Calculated properties

Calculations on PtRbSi [No. 62] with r2SCAN meta-GGA yield a density ρ of 5.28 g/cm^3, a decomposition energy ΔE_d (compound minus competing phases) of 134 meV per atom, an E_coh of 4.13 eV/atom and an electronic density of states at the Fermi level N(E_F) of 0.29 per eV per atom.

Calculations on AlGa3N4 [No. 6] with r2SCAN+rVV10 yield a density ρ of 5.48 g/cm^3, a decomposition energy ΔE_d (compound minus competing phases) of 4 meV per atom and an E_coh of 4.95 eV/atom.

With r2SCAN+rVV10, we obtain for AgNaSb2 [No. 11] a density ρ of 5.96 g/cm^3, a decomposition energy ΔE_d (compound minus competing phases) of 60 meV per atom, an E_coh of 2.62 eV/atom and an electronic density of states at the Fermi level N(E_F) of 0.25 per eV per atom.

Calculations on Ba2Mg2(PO4)2(SeO3) [P21/c] with r2SCAN meta-GGA yield a density ρ of 4.08 g/cm^3, a decomposition energy ΔE_d (compound minus competing phases) of 16 meV per atom and an E_coh of 5.37 eV/atom.

With r2SCAN+U, we obtain for CuMn6(P3O10)(P2O7)2 [P21/m] a density ρ of 3.58 g/cm^3 and a decomposition energy ΔE_d (compound minus competing phases) of 19 meV per atom.

Calculations on Nb3C2 [Immm] with r2SCAN meta-GGA yield a density ρ of 7.65 g/cm^3, a decomposition energy ΔE_d (compound minus competing phases) of 22 meV per atom, an E_coh of 7.53 eV/atom and an electronic density of states at the Fermi level N(E_F) of 0.36 per eV per atom.

Calculations on CoNbGe [No. 62] with r2SCAN meta-GGA yield a density ρ of 8.89 g/cm^3, a decomposition energy ΔE_d (compound minus competing phases) of 93 meV per atom, an E_coh of 5.43 eV/atom and an electronic density of states at the Fermi level N(E_F) of 0.32 per eV per atom.

With r2SCAN meta-GGA, we obtain for Al2Zn [No. 164] a density ρ of 4.26 g/cm^3, a decomposition energy ΔE_d (compound minus competing phases) of 26 meV per atom, an E_coh of 2.86 eV/atom and an electronic density of states at the Fermi level N(E_F) of 0.33 per eV per atom.

With r2SCAN meta-GGA, we obtain for Ir2HfIn [I4/mmm] a density ρ of 16.70 g/cm^3, a decomposition energy ΔE_d (compound minus competing phases) of -12 meV per atom, an E_coh of 6.51 eV/atom and an electronic density of states at the Fermi level N(E_F) of 0.21 per eV per atom.

With r2SCAN+rVV10, we obtain for Rh3SbTe [Pmc21] a density ρ of 9.67 g/cm^3, a decomposition energy ΔE_d (compound minus competing phases) of 53 meV per atom, an E_coh of 4.89 eV/atom and an electronic density of states at the Fermi level N(E_F) of 0.49 per eV per atom.

With r2SCAN meta-GGA, we obtain for Ga2SrB2O7 [No. 63] a density ρ of 4.29 g/cm^3, a decomposition energy ΔE_d (compound minus competing phases) of 5 meV per atom and an E_coh of 5.88 eV/atom.

With r2SCAN meta-GGA, we obtain for Cu5Y12Sb [No. 71] a density ρ of 5.35 g/cm^3, a decomposition energy ΔE_d (compound minus competing phases) of 32 meV per atom, an E_coh of 4.24 eV/atom and an electronic density of states at the Fermi level N(E_F) of 0.80 per eV per atom.

With r2SCAN meta-GGA, we obtain for Ti5Mg2C3 [No. 166] a density ρ of 3.73 g/cm^3, a decomposition energy ΔE_d (compound minus competing phases) of 31 meV per atom, an E_coh of 5.61 eV/atom and an electronic density of states at the Fermi level N(E_F) of 0.48 per eV per atom.

In experiments on AsS (α, P21/c), the density is 3.506 g/cm³ (292 K). Calculations on AsS [Pbcn] with r2SCAN+D4 yield a density ρ of 3.94 g/cm^3 and a decomposition energy ΔE_d (compound minus competing phases) of 28 meV per atom.

Calculations on Eu2PBr2 [No. 164] with r2SCAN+rVV10 yield a density ρ of 5.42 g/cm^3, a decomposition energy ΔE_d (compound minus competing phases) of 36 meV per atom, an E_coh of 4.17 eV/atom and an electronic density of states at the Fermi level N(E_F) of 1.12 per eV per atom.

With r2SCAN meta-GGA, we obtain for PtAgO2 [No. 10] a density ρ of 10.31 g/cm^3, a decomposition energy ΔE_d (compound minus competing phases) of 42 meV per atom and an E_coh of 4.00 eV/atom.